Calculated properties

r2SCAN+rVV10 gives ordered GaTe0.5Se0.5 (#187) a shear elastic modulus of 18 GPa and a Young's modulus E of 45 GPa.
r2SCAN predicts that MgTiO3 (#73) has a shear elastic modulus of 89 GPa and a Young's modulus E of 229 GPa.
PBEsol predicts that CsRb3InHf2ZrSbO12 (P3m1) has a shear elastic modulus of 62 GPa and a Young's modulus E of 163 GPa.
r2SCAN+rVV10 gives Li2CaMg2ON2 (#166) a shear elastic modulus of 81 GPa and a Young's modulus E of 193 GPa.